First-principles data

compound	symmetry	system	functional	remark	result
MoRu6Al5	Immm	-	PET-OMAD-S (machine-learned potential)	-	VRH shear modulus G 105.6 GPa; Young's modulus (Voigt–Reuss–Hill average) 272.5 GPa; Poisson's ratio (Voigt–Reuss–Hill average) 0.291; v_L (polycrystal) 6.425 km s⁻¹; transverse elastic wave velocity in the polycrystal 3.491 km s⁻¹; θ_D from elastic constants 488.5 K
TaRuGe	P-6m2	neutral Ru vacancy, 36-atom cell, from the pure elements	r²SCAN	-	ΔE_f 2.40 eV
Ag3Pd5	Imm2	-	r²SCAN	-	mass density 11.29 g/cm3; average nearest-neighbor distance 2.784 Å; lattice parameter along the a axis 2.785 Å; cell parameter along the b axis 18.47 Å; c-axis length 4.897 Å; average distance between Ag and its 12 nearest neighbours 2.818 Å
Au5Zn2Al2 (110)	C2/m	8.2 Å film	r²SCAN+SOC	-	work function φ 4.67 eV
SrWO4	C2/c	Ca(Sr), 1 in 4	TPSSh	-	theoretical largest E_g near the Fermi energy 5.336 eV; theoretical energy gap between occupied and unoccupied states 5.336 eV
La3Cu	P4/mmm	(110) surface, 10.3 Å film	LDA	doubtful: it includes the strain energy of another functional's geometry	surface energy γ 0.88 J/m^2
HfRh6Ge3P	P-6m2	Va(Rh)[0] (11-fold site), 33-atom cell	r²SCAN	-	density of states within about 0.4 eV of the Fermi energy 0.423 states/eV per atom
KHS (110)	Pmc2_1	4.1 Å film	HSE	-	IP 4.96 eV
Cs2LiTlCl6	Fm-3m	neutral Cl vacancy, 30-atom cell, from the pure elements	LDA	doubtful: it includes the strain energy of another functional's geometry	ΔE_f 1.89 eV
Hf3ZrN	Pm-3m	neutral Zr-on-Hf antisite, 35-atom cell	GGA-PBEsol	-	density of states within about 0.4 eV of the Fermi energy 0.807 states/eV per atom
VMoNi12In2	I4/mmm	-	GGA-PBEsol	-	density of states within about 0.4 eV of the Fermi energy 0.764 states/eV per atom
Ca3MgIn4 (110)	P4/mmm	13.1 Å film	r²SCAN+D3(BJ)	doubtful: the cell's symmetry or starting geometry may have kept it from a lower structure	work function φ 3.37 eV